Computed values

* Mg(BF4)2 in P4/nnc: r²SCAN calculated Eg 9.0 eV
* tetragonal HfNF in I41md: r²SCAN volume per atom 15 Å3/atom
* trigonal InMgIO6 in P321: r2SCAN+rVV10 mass per unit volume 5.79 g cm⁻³, energy above the convex hull of competing phases -92 meV atom⁻¹, cohesion energy 4.05 eV/atom
* ZrS2/SiH vdW heterojunction: r2SCAN+rVV10 with HSE06 band edges (remark: unreliable, as it has next to no gap; this method failed a lab check: barrier for holes) band offset VBM(SiH) − VBM(ZrS2) 1.47 eV
* KBeAs in C2/m: r²SCAN minimum matching area on Si(111) within 2% lattice mismatch 39 Å², epitaxial strain on Si(111) (best simple match) 0.7 %
* Sb2Se3(100)/LaTaO4(100) interface: r2SCAN+rVV10 with HSE06 band edges band offset VBM(Sb2Se3) − VBM(LaTaO4) 2.21 eV, band offset CBM(Sb2Se3) − CBM(LaTaO4) -1.45 eV
* LiF(100)/tetragonal ZrO2(001) junction: r2SCAN+rVV10 work of interfacial separation 0.481 J/m^2, minimum atom–atom distance between film and substrate 2.00 Å, interfacial dipole -1.30 eV
* HfS2(0001)/Cu2HgSiTe4(001) interface: r2SCAN+rVV10 with HSE06 band edges band offset VBM(HfS2) − VBM(Cu2HgSiTe4) -1.37 eV, band offset CBM(HfS2) − CBM(Cu2HgSiTe4) -0.220 eV
* SrO(100)/CuGaS2(110) junction: r2SCAN+rVV10 work of interfacial separation 0.800 J/m^2, minimum atom–atom distance between film and substrate 1.90 Å, interfacial dipole -3.14 eV
* LiTl(111)/hexagonal Co(0001) junction: r2SCAN+rVV10 work of interfacial separation 2.05 J/m^2, minimum atom–atom distance between film and substrate 2.51 Å, Φ(LiTl) − Φ(Co) -1.90 eV
* orthorhombic intermetallic RhPtBe4 in F222: r²SCAN volume per atom 10 Å3/atom
* MgHg2ZnS4 in Pmn21, carriers: electrons: HSE smallest HSE06 direct gap between the first and second conduction bands near the band edge (up to 5 eV) 1.17 eV